Simulation summary

LDA (VWN) predicts that intermetallic YAgIn5 [P4/mmm, tetragonal] has a D(E) averaged from about 0.4 eV below to about 0.4 eV above EF of 0.438 states/eV per atom.
r²SCAN+SOC predicts that a neutral Au-on-Rh antisite in Mg4RhPd2Au [R-3m] (32-atom cell) has a D(E) averaged from about 0.4 eV below to about 0.4 eV above EF of 0.348 states/eV per atom.
r²SCAN+D3(BJ) gives MoNbS2Se2 [P3m1, trigonal] an a of 3.314 angstrom and a cell length c of 12.57 angstrom.
PBEsol predicts that Va_O× (next to 2 Ir and 1 Mo) in molybdenum iridium oxide (MoIr3O8) [R-3, rhombohedral] (24-atom cell, chemical potentials of the pure elements) has a defect formation energy of 4.08 eV.
r2SCAN gives Va_Ta× in intermetallic TiTaMo2 [P4/mmm, tetragonal] (calculated in a cell of 32 atoms) a D(E) averaged from about 0.4 eV below to about 0.4 eV above EF of 0.987 states/eV per atom.
r2SCAN gives Va_Nd× in PbFCl-type NdSeF (24-atom cell, chemical potentials of the pure elements) (remark: doubtful: the cell isn't fully relaxed) a defect formation energy of 9.47 eV.
HISS predicts that N_O in potassium scandium oxide (KScO2) [P6_3/mmc, hexagonal] (site fraction 1/16) has a calculated energy separation between the highest filled and lowest empty states of 3.083 eV, a net spin magnetisation per cell of 1 Bohr magnetons and a largest local magnetic moment (spin contribution) of 0.750 Bohr magnetons.
r2SCAN predicts that Au substituting for Co in CoPd3Si4 [Pm] (1 in 4) has an a of 5.510 angstrom, a b-axis lattice constant of 3.421 angstrom, a cell length c of 6.049 angstrom, an average nearest-neighbor distance at the 6-coordinate dopant site of 2.557 angstrom and a relative change in mean atomic volume of 2.573 %.
GAM predicts that Nb_Zr in intermetallic HfZrMoZn [P4mm, tetragonal] (site fraction 1/8) (remark: doubtful: it includes the strain energy of another functional's geometry) has a substitution energy E_sub of 0.16 eV.
MACE-MPA-0 (machine-learned potential) predicts that CdZnHgMgS4 [Pm, monoclinic] has a polycrystalline shear modulus in the Voigt-Reuss-Hill approximation of 18.46 GPa, an E_VRH of 49.77 GPa, a highest Gamma-point phonon wavenumber of the calculated cell of 329.1 1/cm, an enthalpy of mixing ΔH_mix from the R3m end members MgHgZn2S4 and MgHgCd2S4 of -1.516 meV atom⁻¹, a ν (Hill average) of 0.348 and a longitudinal acoustic velocity (polycrystalline average) of 4.160 km/s.
PET-OMat-S (machine-learned potential) predicts that a neutral K-on-Rb antisite (next to 4 Bi, 1 Cs, 3 K and 3 Rb) in CsRb3K2Bi2 [P3m1] (32-atom cell, from the pure elements) has a defect formation energy of -0.02 eV.
r2SCAN predicts that Va_Ni× (site 1 of 2) in D022 Ni3Mo [I4/mmm, tetragonal] (calculated in a cell of 36 atoms) has a D(E) averaged from about 0.4 eV below to about 0.4 eV above EF of 0.782 states/eV per atom.